Simulation summary

* monoclinic ZrO2 [P21/c], Ti on Zr's site next to interstitial O, charge -1, spin 1/2, about C1 symmetry, nucleus: Zr with 7 O at 2.06 to 2.28 Å, 3.2 Å from the atom with the most spin: DD-PBE0 on HSE06 geometries (remark: this charge is never the stable one; the sign means little, as η is near 1) quadrupolar coupling constant of ⁹¹Zr -19.9 MHz
* HZO (HfZrO4) [Pc, monoclinic], Mg atom occupying a Hf lattice site neighboring a C atom occupying an O lattice site (Mg_Hf–C_O), polar orthorhombic phase, Hf and Zr in alternate (001) planes, charge -1, spin 1/2, on the O site with 2 Hf and 1 Zr at a mean 2.11 Å, about C1 symmetry, nucleus: Zr with 7 O at 2.02 to 2.28 Å and 1 C at 2.54 Å, 2.54 Å from the atom with the most spin: DD-PBE0 on HSE06 geometries quadrupolar coupling constant of ⁹¹Zr 22.9 MHz, Voronoi atomic spin population ρ 0.020 electrons
* polar orthorhombic hafnium oxide [Pca21, orthorhombic], Zr atom occupying a Hf lattice site (Zr_Hf), charge -1, spin 1/2, about C1 symmetry, nucleus: Zr with 7 O at 2.10 to 2.29 Å, part of the defect and with the most spin: HSE06 (remark: not checked against measurements; the electron may be partly the host's own) quadrupolar coupling constant of ⁹¹Zr 33.9 MHz, η 0.08